Simulation summary

C$_2$H$_5$* on F-precovered Ir(111), 11.6 F nm⁻², 1.03 nm² surface supercell by rev-vdW-DF2 (remark: this method missed its lab check on clean surfaces) -> formation energy (against CH4(g) and H2(g)) 0.16 eV, change in adsorption energy from the clean surface (positive if weaker) -0.62 eV
an O vacancy near the interface of amorphous ZrO2 on amorphous SiO2, 5.6 Å into the amorphous SiO2 from interface 2, at a site bonded to 2 Si, Fermi level at the VBM of amorphous ZrO2, against O2 molecules by HISS (remark: one site in one model; not checked against measurements) -> formation energy (charge 0) 5.26 eV
oxygen vacancy (V_O) close to the interface of arsenic-terminated GaAs(001) with Al$_2$O$_3$, 4.7 Å into the amorphous Al2O3 from interface 1, the upper As-terminated (001) face of GaAs against Al2O3, at a site bonded to 2 Al, Fermi level at the VBM of GaAs, against O2 molecules by HISS (remark: one site in one model; a lower structure may be missing; not checked against measurements) -> formation energy (charge +2) 6.55 eV
oxygen vacancy (V_O) in the vicinity of the HfO$_2$/GaN(0001) interface, HfO$_2$/GaN interface #1 (Ga-polar, (0001)), 3.7 Å on the amorphous HfO$_2$ side, bonded to 3 Hf, E$_F$ at the valence-band top of GaN, O$_2$ molecules as reference by HSE06 (remark: one site in one model; not converged with the cell's size; not checked against measurements) -> formation energy (charge +1) 2.14 eV
interstitial H near the interface of Al2O3 on Al0.25Ga0.75N(0001), 0.9 Å into the Al0.25Ga0.75N from interface 2, the N face, (000-1), of Al0.25Ga0.75N against Al2O3, bonded to 1 N at charge +1, bonded to 2 Al at charge -1, Fermi level at the VBM of Al0.25Ga0.75N, against H2 molecules by HISS (remark: one site in one model; the H stays a proton, with its electrons on the stack's own atoms; not checked against measurements) -> formation energy (charge 0) 2.48 eV
F_O in amorphous In-Ga-Zn-O (In:Ga:Zn = 3:1:2), at an O site originally bonded to Zn at 1.94 Å, Ga at 1.95 Å, Zn at 2.06 Å, In at 2.24 Å, Fermi level at the conduction band minimum, against ½F2 and ½O2 by HSE06 (remark: a learned potential made the glass; not checked against measurements; one site in one model; may include the glass's own relaxation; includes a lasting rearrangement of the glass) -> formation energy (charge +1) -1.42 eV
NH$_2$NH(ads) on C$_2$H$_5$-precovered Ru(0001) with a C$_2$H$_5$ areal density of 5.9 × 10^14 cm⁻², 1.02 nm² surface supercell by rev-vdW-DF2 (remark: this method missed its lab check on clean surfaces) -> formation energy (against NH3(g) and H2(g)) 1.06 eV, change in adsorption energy from the clean surface (positive if weaker) 1.02 eV
Pt(CH3)2Cp adsorbed on Pt(111) by RPBE//rev-vdW-DF2 (remark: the same calculation in rev-vdW-DF2 missed its lab check; an adsorbate's ring lies on the surface, and has nearly left its metal) -> formation energy (against Pt(s), CH4(g) and H2(g)) 8.29 eV
NH$_2$NH* on Cl-precovered Mo(321), 7.2 Cl nm⁻², 1.11 nm² surface supercell by rev-vdW-DF2 (remark: this method missed its lab check on clean surfaces) -> formation energy (against NH3(g) and H2(g)) 0.16 eV, change in adsorption energy from the clean surface (positive if weaker) 0.50 eV
CH$_3$CHOH/Rh(111) with 1.9 EtCp nm⁻² preadsorbed, 1.57 nm² surface supercell by rev-vdW-DF2 (remark: this method missed its lab check on clean surfaces) -> formation energy (against CH4(g), H2O(g) and H2(g)) 1.52 eV
atomic H adsorbed on Co/Si-terminated CoSi(100) precovered with 0.6 iPr-dad per nm², 1.56 nm² cell, iPr-dad: 1,4-diisopropyl-1,4-diazabutadiene by r2SCAN+rVV10//rev-vdW-DF2 (remark: the same calculation in rev-vdW-DF2 missed its lab check on clean surfaces; the slab's lower magnetic state isn't used) -> formation energy (against H2(g)) -0.45 eV
AlH(acac) adsorbed on Al/Cu-terminated θ-CuAl2(101), acac: acetylacetonate by rev-vdW-DF2 (remark: this method missed its lab check) -> formation energy (against Al(s), CH4(g), H2O(g) and H2(g)) 2.64 eV
oxygen vacancy in amorphous mixed In–Sn oxide, metal ratio In:Sn = 5:1, 4-site average, 3 In + 1 Sn around O, E$_F$ = E$_{CBM}$, chemical potential from ½O$_2$ by HSE06 (remark: a learned potential made the glass; not checked against measurements; some of its traps are shallow in r2SCAN, and may ionise in a larger cell; at some sites another trap is over 1 eV lower) -> formation energy (charge 0) 3.48 eV
near-interface Ga vacancy, SiO$_2$ on (1$\bar{1}$00) GaN, 4.3 Å into the GaN from interface 2, at a site bonded to 4 N, Fermi level at the VBM of GaN, against α-Ga by HISS (remark: one site in one model; a hybrid's energy for a metal is a doubtful reference; not checked against measurements) -> formation energy (charge 0) 7.89 eV, formation energy (charge -1) 9.68 eV, formation energy (charge -2) 12.02 eV, formation energy (charge -3) 14.91 eV
oxygen interstitial close to the amorphous HfO$_2$/amorphous In$_2$O$_3$ interface, 1.7 Å into the amorphous HfO2 from interface 2, bonded to 2 In + 1 O at charge +2, bonded to 2 Hf + 1 In at charge -2, Fermi level at the VBM of amorphous In2O3, against O2 molecules by r2SCAN (remark: one site in one model; the defect moves or rebonds away from this site; not converged with the cell's size; not checked against measurements) -> formation energy (charge -1) 2.33 eV
Si_Ga near the Si$_3$N$_4$/GaN heterointerface on the polar faces, 1.5 Å into the GaN from interface 2, the N face, (000-1), of GaN against Si3N4, at a site bonded to 4 N, Fermi level at the VBM of GaN, against Si and α-Ga by HISS (remark: one site in one model; a hybrid's energy for a metal is a doubtful reference; not checked against measurements) -> formation energy (charge +1) -3.98 eV, formation energy (charge -1) 6.00 eV
single absorbed water molecule (intact H₂O or 2 OH) in bulk amorphous In-Ga oxide, In:Ga = 1:5, at a site beside a void where it rests at charge 0 as two hydroxyls, with O bonded to Ga at 1.92 Å, In at 2.15 Å, and O bonded to Ga at 1.95 Å, In at 2.18 Å, Fermi level at the conduction band minimum, against water vapour by HSE06 (relaxed in HSE06) (remark: a learned potential made the glass; not checked against measurements, and a related check on crystals missed; without dispersion; one site in one model; includes a lasting rearrangement of the glass) -> formation energy (charge 0) -0.63 eV
interstitial H in amorphous In-Sc-O with an In/Sc atomic ratio of 5/1, average of 3 sites surrounded by 3 In, Fermi energy at the CBM, chemical potential from ½H$_2$ by HSE06 (remark: a learned potential made the glass; not checked against measurements) -> formation energy (charge -1, counting only the hydride at -1) 0.73 eV
O vacancy near the interface of amorphous Al$_2$O$_3$ on monolayer MoS$_2$, site with bonds to 3 Al in the amorphous Al$_2$O$_3$ layer, 1.5 Å from interface 1, E$_F$ at the top of the monolayer MoS$_2$ valence band, with respect to O$_2$ molecules by r2SCAN+rVV10 (remark: one site in one model; not checked against measurements) -> formation energy (charge 0) 6.43 eV
Al on Si's site near the interface of SiO2 on the polar faces of 4H-SiC, 1.4 Å into the 4H-SiC from interface 2, the C face, (000-1), of 4H-SiC against SiO2, at a site bonded to 4 C, Fermi level at the VBM of 4H-SiC, against fcc Al and Si by r2SCAN (remark: one site in one model; not checked against measurements) -> formation energy (charge 0) 1.56 eV, formation energy (charge -1) 2.17 eV
O-site N in amorphous Ga-Zn mixed oxide ([Ga]:[Zn] = 1:1), O site, originally CN = 3 with r(O–Ga) = 1.86, 1.87 Å and r(O–Zn) = 1.93 Å, E$_C$ − E$_F$ = 0, w.r.t. ½N$_2$ and ½O$_2$ by HSE06 (remark: a learned potential made the glass; not checked against measurements, and a related check on crystals missed; one site in one model) -> formation energy (charge +1) 6.68 eV, formation energy (charge -1) 3.29 eV
SiH$_2$CH$_3$ on Ni/Si-terminated NiSi(111) with 8.6 preadsorbed CO per nm², 1.16 nm² surface supercell by rev-vdW-DF2 (remark: this method missed its lab check on clean surfaces; the surface itself rearranges; the layer rearranges into a higher form than its reference, and a lower one may exist) -> formation energy (against CH4(g), SiH4(g) and H2(g)) 0.01 eV, change in adsorption energy from the clean surface (positive if weaker) 0.73 eV
additional H adatom on Al/Ni-terminated NiAl(110) already covered with 10.7 H per nm², 0.94 nm² surface supercell by RPBE//rev-vdW-DF2 (remark: the same calculation in rev-vdW-DF2 missed its lab check on clean surfaces) -> formation energy (against H2(g)) 0.15 eV, change in adsorption energy from the clean surface (positive if weaker) 0.32 eV
SiHCl$_2$/Si-terminated TaSi$_2$(10$\bar{1}$2) with an Ta precoverage of 17.7 nm⁻², 1.53 nm² surface supercell by rev-vdW-DF2 (remark: this method missed its lab check on clean surfaces; an adsorbed state may be short-lived; the layer has a lower arrangement that the search missed) -> formation energy (against HCl(g), SiH4(g) and H2(g)) -4.03 eV